Computed values

When a sheet of Sn2SSe is calculated with PET-OMAD-S (machine-learned potential), the min. optical phonon freq. at Γ (imag. as negative) is 47.20 cm⁻¹.
We ran rSCAN on orthorhombic Ni6In2BiSb [Pmm2] (biaxial ε∥ = +1%, (100) plane) and found that its average DOS within approximately ±0.2 eV of the Fermi level is 0.563 states/eV per atom.